Computed values

1. clean Ru(0001), (cyclopentadienyl)tris(dimethylamido)hafnium adsorbed on a full inhibitor layer of 2,2,6,6-tetramethyl-3,5-heptanedione (enol) (bound by Hthd → C11H19O2* + ½ H2; 1.9 per nm²), less one molecule per cell,, lateral cell area: 1.57 nm²: rev-vdW-DF2//r2SCAN+rVV10 (remark: not checked against measurements) molecular adsorption energy (negative if bound) -1.85 eV
2. methylated a-SiO₂ (SiOCH model) with 2.8 Si-CH₃ and 1.4 OH per nm², butanethiol adsorbed, lateral cell area: 1.45 nm²: rev-vdW-DF2//r2SCAN+rVV10 (remark: not checked against measurements; one patch of a glass that a learned potential made; the slab may have a lower form) molecular adsorption energy (negative if bound) -0.75 eV